When a La3CSb(10-10) slab in P6_3/mmc (film thickness 12.1 Å) is calculated with HISS, the density of states N(E) averaged over approximately E_F ± 0.2 eV is 0.888 states/eV per atom. When the (100) face of Sc-Rh-Pt-Sn compound ScRhPtSn in I-4m2 (film thickness 4.2 Å) is calculated with DFT-LDA (remark: doubtful: it includes the strain energy of another functional's geometry), the γ_surf is 1.56 J/m². When a substitutional Li impurity at the Na site (Li_Na) in juangodoyite Na2CuC2O6 (substitution level 1/8) is calculated with DSH (remark: doubtful), the calculated maximum gap around the Fermi energy is 8.104 eV. When a substitutional S impurity at the I site (S_I) (next to 1 Li and 2 Sc) in LiScI4 (lithium scandium iodide) in C2/m (substitution level 1/24) is calculated with DFT-LDA (remark: doubtful: it includes the strain energy of another functional's geometry), the substitution energy E_sub is 1.21 eV. We ran SevenNet-l3i5 (machine-learned potential) on a neutral vacancy on the In sublattice (V_In) (site 4 of 5) in In5AlN6 (indium aluminum nitride) in P3m1 (relative to the pure elements, supercell of 36 atoms) and found that its ΔE_f is 6.29 eV. We ran r2SCAN meta-GGA on an In2SbBi(110) slab in I-42d (film thickness 9.4 Å) and found that its ⟨d_NN⟩ is 2.856 angstrom, its film thickness measured between the outermost atomic centers is 7.739 angstrom and its shortest interatomic distance is 2.827 angstrom. We ran MVS on rock-salt BaO in Fm-3m and found that its calculated VBM–CBM gap is 2.44 eV. As measured, it has a band gap of 4.0 eV (rocksalt). When a neutral vacancy on the vanadium sublattice (v_V) (site 4 of 5) in V-Ir compound V11Ir in C2/m (24-site supercell, μ_V at the V-rich limit) is calculated with r2SCAN+SOC (remark: doubtful: it includes the strain energy of another functional's geometry), the ΔE_f is 3.40 eV.